Calculated properties

Hg2AgBSe4 (space group No. 82), +1.6% biaxial strain in the (001) plane; HSE06; calculated band gap: 0.59 eV
MnCaS2O8 (space group No. 12); SCAN+rVV10; calculated band gap: 3.53 eV
InNaRb2I4 (space group No. 10); N12-SX; calculated band gap: 3.54 eV
ordered Al0.5Ga0.5Te (space group No. 123); HISS; calculated band gap: 0.00 eV
Mo2SSeTe2 (space group No. 160), +2.4% biaxial strain in the (0001) plane; rVV10 (remark: doubtful: the gap is so narrow that the bands may be crossed or inverted); calculated band gap: 0.05 eV
Be2Sn2PAs3 (space group C2); r²SCAN+D3(BJ); calculated band gap: 0.99 eV
ordered Si0.75Ge0.25O2 (space group No. 1); DD-r²SCANH; calculated band gap: 9.87 eV
Ir5Si (space group Cmmm), on the lattice of Co5Si; HSE06; calculated band gap: 0.00 eV
ordered Ge0.5Si0.5O2 (space group No. 65); TASK; calculated band gap: 5.06 eV
Cd3Pd2 (space group No. 164); HSE03; calculated band gap: 0.00 eV
GaNaSiO4 (space group No. 82); MS0; calculated band gap: 4.71 eV
CaLaPdAu (space group Amm2); HSE06; calculated band gap: 0.00 eV